Simulation summary

Task: estimate the PET-OMat-S (machine-learned potential) result for L12 Pt3Cr [Pm-3m, #221] (+1.5% equibiaxial strain in (001), other strain components zero).
Answer: E_strain 9.083 meV atom⁻¹ and average in-plane stress (tensile positive) 6.271 GPa

Task: estimate the LDA result for orthorhombic VTa2B4 [Immm, #71].
Answer: formation energy -0.78 eV atom⁻¹

Task: estimate the PBEsol result for monoclinic ScSrBaSbO6 [Cm, #8].
Answer: average volume per atom 13.3 Å3/atom

Q: What does PBEsol on HSE06 bands + spin-orbit coupling give for ZnAlAsSe [R3m] (-1% biaxial strain in the (0001) plane)?
A: The directionally averaged electron mobility at 300 K is 1057 cm²/(V s), the mean μe in the strained plane at 300 K is 986.6 cm²/(V s), the μe at 300 K (⊥ strained plane) is 1197 cm²/(V s), the μh (300 K, directional average) is 160.7 cm²/(V s), the μh (strain-plane average, 300 K) is 213.4 cm²/(V s) and the mobility of holes along the normal to the strained plane at T = 300 K is 55.41 cm²/(V s).

Task: estimate the vdW-DF3-opt1 result for monoclinic ordered LiGaS1.5Se0.5 [C2, #5] (+4.5% shear, axes [001] and [010]).
Answer: calculated band gap 2.65 eV

Q: What does LDA give for orthorhombic CoGe2 [Pnnm, #58] (in the IrGe2 lattice)?
A: The total magnetic moment per atom is 0.00 μB/atom.

Q: What does PBEsol give for rhombohedral GaLa2Se [R-3m, #166]?
A: The average volume per atom is 28.7 Å3/atom.

Experiment gives unstrained Mn3ZnC (perovskite, Pm-3m) a saturation moment per atom of 0.948 μB (ferromagnetic, per Mn atom).
Task: estimate the PBEsol result for Mn3ZnC [Pm-3m] (+2.4% biaxial strain in the (110) plane).
Answer: total magnetic moment per atom 1.29 μB/atom

Task: estimate the r2SCAN result for rhombohedral Al2CO [R-3m, #166] (under 12 GPa).
Answer: ΔV/V -5.127 %

Task: estimate the r²SCAN+rVV10 result for trigonal Sn2As2Te5 [P-3m1, #164] (+2% equibiaxial strain in (0001), other strain components zero) (remark: doubtful; without LO-TO splitting).
Answer: ω_max(Γ) 172 1/cm

Task: estimate the PBEsol result for rhombohedral AlLuY2S6 [R3, #146].
Answer: static dielectric constant κ 17.2

Task: estimate the optB88-vdW result for tetragonal Au2MgGeO4 [I-4, #82].
Answer: density of states within about 0.2 eV of the Fermi energy 0.413 states/eV per atom

Task: estimate the PBEsol result for tetragonal Ni2RhTa [P4/mmm, #123].
Answer: elastic constant C13 186.8 GPa, elastic constant C33 372.8 GPa, elastic constant C44 157.3 GPa, direction-averaged ωp 2.856 eV, ωp (basal plane) 2.861 eV and intraband plasma frequency ωp (E ∥ c) 2.846 eV

Q: What does PBEsol give for Nb2ZnGa5 [Cmmm]?
A: The density of states within about 0.2 eV of the Fermi energy is 0.265 states/eV per atom, the GH is 100.2 GPa, the VRH Young's modulus is 242.1 GPa, the polycrystalline Poisson's ratio ν (Hill average) is 0.209, the vL (polycrystal) is 5.793 km s⁻¹ and the transverse elastic wave velocity in the polycrystal is 3.514 km s⁻¹.

Q: What does rSCAN give for tetragonal SbVO4 [I41/amd, #141] (remark: doubtful)?
A: The electron effective mass is 0.83 m_e.

Task: estimate the r2SCAN result for cubic Au5Y [F-43m, #216].
Answer: density of states within about 0.2 eV of the Fermi energy 0.520 states/eV per atom, GH 24.44 GPa, VRH Young's modulus 69.08 GPa, elastic constant C11 161.6 GPa, elastic constant C12 118.0 GPa and elastic constant C44 26.42 GPa